- MgZnGa2Al2Te2Se6 (space group Cmm2, no. 35): r²SCAN+rVV10 bulk modulus B 43 GPa
- SrCaHf2O6 (space group R3, no. 146), (01-12) surface plane: r²SCAN+rVV10 (remark: may be polar) surface formation energy 1.58 J/m^2
- Nb6AgTe (space group Cmcm, no. 63): DFT-r2SCAN mass density 8.27 g/cc, cohesive energy 5.52 eV atom⁻¹, total DOS at the Fermi energy 0.784 per eV per atom
- Sc4O4N (space group R-3m, no. 166): DFT-PBEsol mass density 4.33 g/cc, ΔE vs. competing phases 98 meV per atom, total DOS at the Fermi energy 0.14 per eV per atom
- CuAu6Ga2 (space group P-62m, no. 189): DFT-r2SCAN enthalpy of formation -0.07 eV atom⁻¹
- HgZn3Te4 (space group Pmn21): DFT-HSE06 computed smallest direct gap 1.65 eV
- TiFeSb (space group P42/mmc, no. 131): DFT-r2SCAN shear modulus 60 GPa, Young's modulus 148 GPa
- Zr6AgAu2 (space group Fmmm, no. 69): DFT-r2SCAN magnetic moment per atom 0.00 μB/atom
- Ti2Ge2F15 (space group P3, no. 143), (11-21) surface plane: r²SCAN+U+rVV10 (remark: perhaps lowered by a distortion) surface formation energy 0.19 J/m^2
- PbNbF7 (space group Pa-3, no. 205): DFT-r2SCAN enthalpy of formation -3.16 eV atom⁻¹
- HgInGaSnP4 (space group I-4, no. 82): DD-RSH-CAM with spin-orbit coupling computed bandgap difference (lowest direct − fundamental, DD-RSH-CAM) 0.00 eV
- MoAlGe (space group Fdd2, no. 43): DFT-r2SCAN bulk modulus B 175 GPa
- Ti3V2W(PO4)6 (space group R3, no. 146): r²SCAN+U bulk modulus B 135 GPa
- LiAgMgZn3Al2O8 (space group P1, no. 1): DFT-r2SCAN magnetic moment per atom 0.00 μB/atom
- Y2Mg2Ru (space group I4/mmm, no. 139): DFT-r2SCAN magnetic moment per atom 0.00 μB/atom
- HgSb2 (space group P-3m1, no. 164): r²SCAN+rVV10 shear modulus 17 GPa, Young's modulus 43 GPa
- Sr2SnO4 (space group Pbam, no. 55): r²SCAN+rVV10 shear modulus 59 GPa, Young's modulus 151 GPa
- Ta6Ni16Ge7C (space group Fm-3m, no. 225): DFT-r2SCAN enthalpy of formation -0.44 eV atom⁻¹
- Th6PtCd2 (space group P-62m, no. 189): DFT-r2SCAN magnetic moment per atom 0.00 μB/atom
- Ti3MoGe4Sb4 (space group C2/m): DFT-r2SCAN volume 18.5 Å3/atom
- Ac3MgIr (space group Pnma, no. 62): r²SCAN+rVV10 shear modulus 13 GPa, Young's modulus 34 GPa
- TiV2MoO10 (space group P21, no. 4): G0W0 with the Bethe-Salpeter equation (from r²SCAN) lowest direct excitonic transition energy from G₀W₀ and the Bethe–Salpeter equation 2.85 eV, computed exciton binding energy Eb accounted for in the optical band gap 0.51 eV
- Nb3C2HS (space group P-3m1, no. 164): DFT-r2SCAN mass density 6.46 g/cc, ΔE vs. competing phases 75 meV per atom, cohesive energy 6.39 eV atom⁻¹, total DOS at the Fermi energy 0.51 per eV per atom
- BaNb2O6 (space group Pbam, no. 55): r²SCANh, of the electrons alone, at long wavelengths refr. index 2.145, optical birefringence 0.241